According to r2SCAN, hexagonal Ni2Ru3Y (P6/mmm, no. 191) has an average DOS within approximately ±0.2 eV of the Fermi level of 0.988 states/eV per atom. According to TM, monoclinic Au10Co2InSn3 (Cm, no. 8) (spins ferromagnetic) has a total magnetic moment per atom of 0.2 Bohr magnetons per atom. At the PBEsol level, Sr2PtAl (R3m) shows a volume of 33 A^3/atom. At the SCAN+rVV10 level, tetragonal AlAuCu2 (P4/mmm, no. 123) shows an average DOS within approximately ±0.2 eV of the Fermi level of 0.283 states/eV per atom and an average Fermi velocity of 10.97 10⁵ m/s.